HSE run on AlIn₆As₆P (space group R3m), ε_biax = -2% in the (0001) plane finished: strain normal to the (0001) plane = 1.179 %
GGA-PBEsol run on Ga₂Ni₄La₃ (space group C2/m), +1.6% (100) biaxial strain, out-of-plane dimension fixed (remark: doubtful: the average over energy may be far from the value at the Fermi level itself, and can even change the other way) finished: density of states within about 0.2 eV of the Fermi level = 0.794 states/eV per atom
r2SCAN+D3(BJ) run on N (space group P63/mmc) (remark: doubtful: two programs disagree under rev-vdW-DF2) finished: volume = 20.1 Å³/atom
PET-OMat-S (machine-learned potential) run on NpB₂C (space group R3̄m) finished: volume = 10.9 Å³/atom
r²SCAN run on TiPd3SiGe (space group P-6m2) finished: density of states within about 0.2 eV of the Fermi level = 0.571 states/eV per atom
PET-OMat-S (machine-learned potential) run on MnNbO3 (space group R-3) finished: volume = 12.1 Å³/atom
r2SCAN+rVV10 run on stannous oxalate (SnC₂O₄) (space group C2/c) finished: volume = 13.2 Å³/atom
GGA-PBEsol run on Sc2GeTe4 (space group C2/m) finished: energy of formation = -0.87 eV/atom